Calculated properties

## KLaS2 (space group R-3m)
DFT-r2SCAN results
remark: without LO-TO splitting
maximum zone-center phonon frequency (no LO-TO splitting): 243 cm⁻¹

## Rb<sub>3</sub>(CO<sub>3</sub>)F (space group R-3c)
DFT-r2SCAN results
remark: without LO-TO splitting
maximum zone-center phonon frequency (no LO-TO splitting): 1396 cm⁻¹